crystal  system  theory  remark  position of the 0/-1 charge transition level relative to the valence-band maximum of 4H-SiC [eV]  depth of the 0/-1 charge transition level below the conduction band edge of 4H-SiC [eV]  0/-1 CTL referenced to the VBM of amorphous SiO₂ [eV]  (0/-1) charge transition level below the CBM of amorphous SiO₂ [eV]
interstitial H near the interface of nitrided SiO2 on 4H-SiC(11-20)  1.5 Å into the amorphous SiO2 from interface 2, bonded to 1 N at charge +1, bonded to 1 Si at charge -1  HSE06  one site in one model; a metastable level; the defect moves or rebonds away from this site; this method missed its lab check  1.61  1.53  4.20  3.28